DFT results

Formula	Space group	Method	Remark	Result
Ba₂OI₂	Cmmm	PBE	-	static dielectric constant 14.8
ordered PbS₀.₂₅Se₀.₇₅	Pmm2	rev-vdW-DF2	doubtful	lattice constant a 4.306 Å